When orthorhombic CTe₂ (space group Pnma) is calculated with mTASK, the hole eff. mass (directional harmonic avg.) is 0.699 mₑ. When monoclinic C₂H₇ClN₄O₅ (space group P2₁/c) is calculated with r2SCAN+D3(BJ), the average volume per atom is 9.2 A^3/atom. When tetragonal Ir₈Ni (space group I4/mmm) (uniaxial strain ε = +1.5% along [100]) is calculated with HSE, the calculated Eg is 0.00 eV. When cubic AlCrFeRu (space group F-43m) is calculated with GGA-PBEsol, the density is 8.179 g/cm3, the mean distance to the closest neighbouring atom is 2.496 Å, the a-axis lattice constant is 5.765 Å and the average nearest-neighbor distance at the 8-coordinate Cr site is 2.496 Å. When monoclinic HfPt₂Se₈V (space group P2/m) (FM) is calculated with r2SCAN+D3(BJ)-ATM, the density of states N(E) averaged over approximately EF ± 0.4 eV is 0.357 states/eV per atom, the spin polarization ratio near the Fermi energy is 39.97 % and the largest local magnetic moment (spin contribution) is 1.532 Bohr magnetons. When SrCdYTaO6 (space group F-43m) is calculated with SCAN+rVV10, the formation enthalpy is -2.74 eV/atom. When tetragonal Cs₂F₇Fe₂Rb (space group I4/mmm) is calculated with PBE+U, the average volume per atom is 18.2 A^3/atom. When tetragonal MnNi₄PtRu₂ (space group P4/mmm) (at the lattice parameters of MnCo₂PtNi₄) is calculated with r²SCAN (remark: doubtful), the magnetic moment is 0.20 μB/atom. We ran optB88-vdW on Hf2CoCu3Al2 (space group P3m1) and found that its density of states N(E) averaged over approximately EF ± 0.2 eV is 0.533 states/eV per atom. When rhombohedral Hg₂Mg₂SSe₃ (space group R3m) is calculated with PET-MAD-S 1.6 (machine-learned potential), the formation enthalpy is -0.89 eV/atom. When rhombohedral Cu₂PdY₄Zn (space group R-3m) is calculated with BEEF-vdW, the density of states N(E) averaged over approximately EF ± 0.2 eV is 0.650 states/eV per atom. When rhombohedral Ge₅Mn₁₂ (space group R32) is calculated with r²SCAN (remark: doubtful: it includes the strain energy of another functional's geometry), the formation enthalpy is 0.05 eV/atom.